Simulation summary

formula	system	method	remark	C_Q (e²qQ/h) of ⁷¹Ga [MHz]
amorphous In-Ga oxide (In:Ga = 1:5)	Ga atom (bonded to 4 O; 2.89 Å from the defect) at an O vacancy with one H 4.1 Å away (charge +1; as H on metal; the missing O was bonded to 3 Ga; the metals nearest to the vacant site are Ga at 2.2 Å, Ga at 2.6 Å, Ga at 2.9 Å, Ga at 3.1 Å and Ga at 3.1 Å)	HSE06 on r²SCAN geometries	such values missed their lab check; a learned potential made the glass	15.2